According to rSCAN, Na₂SnZrSeS₃ (space group Pm) has a computed band gap of 0.00 eV.